{"formula": "BiSbOS2", "sg": "P4/nmm", "case": "+1.5% (001) biaxial strain", "xc": "r2SCAN+D3(BJ)", "lowest zone-centre optic mode frequency (negative when imaginary) [cm^-1]": -176.4}
{"formula": "ordered In0.4Al0.6As0.8Sb0.2", "sg": "Cm", "xc": "MACE-MPA-0 (machine-learned potential)", "lowest zone-centre optic mode frequency (negative when imaginary) [cm^-1]": 48.86}
{"formula": "LuHAt2", "sg": "P63/mmc", "case": "at 4 GPa", "xc": "rVV10", "lowest zone-centre optic mode frequency (negative when imaginary) [cm^-1]": 20.14}
{"formula": "MoAg3", "sg": "Pmmm", "xc": "DFT (PBEsol)", "lowest zone-centre optic mode frequency (negative when imaginary) [cm^-1]": 63.91}
{"formula": "ordered TiMoS2.5Te1.5", "sg": "P3m1", "xc": "rVV10", "lowest zone-centre optic mode frequency (negative when imaginary) [cm^-1]": 14.04}
{"formula": "In2SbTe", "sg": "P4/mmm", "xc": "DFT (PBEsol)", "lowest zone-centre optic mode frequency (negative when imaginary) [cm^-1]": 24.32, "phonon-limited basal-plane resistivity at 300 K [μΩ cm]": 19.75, "phonon-limited electrical resistivity ρc at 300 K [μΩ cm]": 18.03, "e-ph coupling constant": 0.606, "mean free path of electrons at 300 K [nm]": 8.813}
{"formula": "TaMo5", "sg": "P2/m", "case": "-1% uniaxial strain along [100]", "xc": "DFT (PBEsol)", "remark": "doubtful: it relaxed to a cell whose proportions differ from the given one's by over 8%", "lowest zone-centre optic mode frequency (negative when imaginary) [cm^-1]": 160.1}
{"formula": "Ca4Ag3AuP4", "sg": "Imm2", "xc": "DFT (PBEsol)", "lowest zone-centre optic mode frequency (negative when imaginary) [cm^-1]": 40.15}
{"formula": "ordered Sn0.25Si0.75", "sg": "Cm", "case": "+3% (001) biaxial strain", "xc": "GFN1-xTB (tight binding)", "lowest zone-centre optic mode frequency (negative when imaginary) [cm^-1]": 45.47}
{"formula": "Zr2PdPt3Al2", "sg": "P3m1", "xc": "MACE-MPA-0 (machine-learned potential)", "lowest zone-centre optic mode frequency (negative when imaginary) [cm^-1]": 64.69}
{"formula": "ordered Sb2S1.5Se0.5Te", "sg": "R3m", "case": "applied [11-20]–[1-100] shear of +3.6%", "xc": "PET-MAD-S 1.6+D3(BJ) (machine-learned potential)", "lowest zone-centre optic mode frequency (negative when imaginary) [cm^-1]": 17.29}
{"formula": "MgBi2Te4", "sg": "R-3m", "xc": "GFN1-xTB (tight binding)", "lowest zone-centre optic mode frequency (negative when imaginary) [cm^-1]": 27.20}